MnMoN2 (space group P-6m2, hexagonal), (11-20) biaxial strain, ε∥ = +2%, ε⊥ = 0 / HSEsol / largest on-site spin moment 3.866 Bohr magnetons
PbZnSeTe (space group R3m, rhombohedral) / DFT (PBE) / volumetric mass density 5.699 g/cm3 / nearest-neighbor distance averaged over all atoms 2.676 Å / lattice parameter a 4.424 Å / c-axis length 24.72 Å / ⟨dNN⟩ (Pb site, 4-fold coordination) 3.048 Å
HfTi3N4Cl4 (space group Cmm2) / vdW-DF-cx / V/N 17 Å³ per atom
Bi4Sb (space group I4/mmm, tetragonal) / PET-OMAD-S (machine-learned potential) / bulk modulus B 59 GPa